| formula | space group | case | method | remark | substitutional energy [eV] |
|---|---|---|---|---|---|
| SnMn$_{3}$ | P6$_{3}$/mmc, #194 | lead-for-tin substitution, 1 out of 6 | SevenNet-l3i5 (machine-learned potential) | - | 1.07 |
| AlGa$_{2}$In$_{2}$As$_{5}$ | Cm, #8 | zinc-for-indium substitution (site 1 of 2), 1 out of 6 | DFT (PBEsol) | - | 0.30 |
| Pd$_{2}$TiTe$_{4}$Se$_{2}$ | P3m1, #156 | phosphorus-for-tellurium substitution (site 1 of 4), 1 out of 16 | PBE+D3(BJ) | - | 0.59 |
| GaAlAs2 | P3m1 | Pb substituting for Al (site 3 of 3), 1 in 12 | DFT (PBEsol) | doubtful: it includes the strain energy of another functional's geometry | 1.95 |